Calculated properties

| Compound | Symmetry | Case | Theory | Remark | Result |
|---|---|---|---|---|---|
| SnSiO4 | #65 | -2% (001) biaxial strain | PET-OMat-S (machine-learned potential) | - | average volume per atom 10.0 Å3/atom |
| InAlO3 | #8 | -2.25% strain applied along the [001] axis | PW91 | doubtful | directionally averaged hole effective mass (harmonic mean) 5.834 m_e |
| Ag3Cl2Br | #71 | - | GGA-PBE | - | formation energy from the elements -0.42 eV per atom |
| HfSnS4 | #164 | +0.8% strain applied along the [11-20] axis | r2SCAN+D3(BJ) | - | average volume per atom 22.7 Å3/atom |
| NiCuAl | #216 | same cell size and shape as PtCuAl | PW91 | - | magnetic moment per atom 0.00 Bohr magnetons per atom |
| KLiTe2 | #194 | - | HSE | - | calculated direct band gap 0.751 eV |
| Hg2SSe | #156 | under biaxial strain of -3% in the (0001) plane, other dimensions fixed | GGA-PBE | - | strain-induced change in total energy 18.22 meV atom⁻¹; average in-plane normal stress (+ tensile, − compressive) -3.550 GPa |
| In2Ga2Se3Te | #8 | under biaxial strain of +3% in the (100) plane, other dimensions fixed | PBE+D3(BJ) | - | strain-induced change in total energy 13.66 meV atom⁻¹; average in-plane normal stress (+ tensile, − compressive) 2.421 GPa |
| Cr4NbN5 | #71 | - | GGA-PBEsol | - | magnetic moment per atom 0.95 Bohr magnetons per atom |
| Hf5ZrCN5 | #8 | - | GGA-PBEsol | - | calculated energy band gap 0.00 eV |
| HfZrGe2O8 | #82 | -0.75% (001) biaxial strain | GGA-PBE | - | average volume per atom 10.6 Å3/atom |
| Zr3Ge3N8 | #166 | - | SevenNet-0 (machine-learned potential) | - | c44 69.44 GPa |
| Sr2ZrTiO6 | P4/mmm | - | GGA-PBEsol | - | formation energy from the elements -3.27 eV per atom |
| AlB2P3 | #156 | +1% strain applied along the [0001] axis | PET-OMAD-S (machine-learned potential) | - | strain-induced change in total energy 1.220 meV atom⁻¹; uniaxial stress (tension positive) 2.679 GPa |
| Fe2Co4InAl | #166 | +1.2% (0001) biaxial strain | GGA-PBE | doubtful | electronic density of states near the Fermi level (within about 0.2 eV) 0.309 states/eV per atom; spin polarization near EF 40.55 % |
| HfZr2SiO8 | #111 | 7.5 GPa | LAK | - | calculated energy band gap 4.61 eV |